Hg3CdSeTe3 (space group No. 38) by HSE03 → mean atomic volume 34 Å³/atom
Ga2AuPt3Mg4 (space group No. 5), +3% biaxial strain in the (001) plane by HSE06 → calculated band gap 0.0 eV
InSbTe2 (space group No. 12) by PBEsol → mean atomic volume 31 Å³/atom
Nb3NiMo4 (space group P4/mmm) by HSEsol (remark: without LO-TO splitting) → highest-frequency Γ mode without LO–TO splitting 264 1/cm
P2OSeS (space group No. 1), on the lattice of As2OSeS by r2SCAN → wavenumber of the lowest-lying optical phonon at the Brillouin zone centre (negative if imaginary) 43.92 1/cm
Cu3Al5 (space group Cmm2) by r2SCAN → mean atomic volume 14 Å³/atom
In2CdSiO6 (space group No. 148) by PBEsol+D3 → mean atomic volume 11 Å³/atom
RhIrCa2N2 (space group No. 47) by vdW-DF → wavenumber of the lowest-lying optical phonon at the Brillouin zone centre (negative if imaginary) 71.95 1/cm